{"formula": "H-covered Si(001)-2×1 with unrebonded SB steps", "case": "reaction GeH2(g) + H* → GeH3* (insertion in a surface bond) at a surface Si atom at a step's edge, 4.73 nm² cell", "xc": "r2SCAN+rVV10", "d(Ge–Si) at the TS (bond formed) [Å]": 2.39, "d(Ge–H) at the TS (bond formed) [Å]": 1.70, "TS bond length of the Si–H bond that is cleaved [Å]": 1.89, "minimum possible magnitude of the imaginary frequency at the saddle point [cm^-1]": 385}
{"formula": "clean Ge(001)-2×1 terminated by a monolayer of Si", "case": "reaction Ge2H6(g) → GeH3* + GeH3* (dissociative adsorption; the two halves go to facing atoms of two dimer rows) at whichever two nearby dimer atoms give the lowest path (bare Si and bare Si), 2.56 nm² cell", "xc": "r2SCAN+rVV10", "TS bond distance Ge-Si, shorter of the two bonds formed in the reaction [Å]": 2.72, "TS bond distance Ge-Si, longer of the two bonds formed in the reaction [Å]": 3.16, "transition-state interatomic distance of the Ge–Ge bond broken in the reaction [Å]": 2.61, "minimum possible magnitude of the imaginary frequency at the saddle point [cm^-1]": 117}